crystal	space group	method	result
double perovskite LiLa2NbO6	-	hybrid DFT (HSE06)	computed least direct gap 5.23 eV; computed band gap with spin-orbit coupling 5.16 eV; density 6.10 g/cm³; energy above competing phases 12 meV/atom
PbSnTeSe	R3m	DFT (r2SCAN)	computed least direct gap 0.47 eV